DFT results

At the DFT-r2SCAN level, interstitial Br in zinc-blende GaP [F-43m] (in the lowest form on its migration path) (remark: not checked against measurements) shows a relaxation volume (charge state +1, electron reservoir at the VBM) of 28.9 Å³ and a V$_{rel}$ (q = +1, E$_{F}$ = CBM) of 25.9 Å³.
According to r²SCAN+rVV10, the band of the Hf-Cl stretch of Cl bonded to Hf (one mode per cell) at the reacting site after the step HfCl4 → HfCl3* + Cl* on pristine Rh(111) slab (A$_{cell}$ = 1.0 nm²) (remark: the product may have lower forms) has an average length of the stretching bonds of 2.332 Å.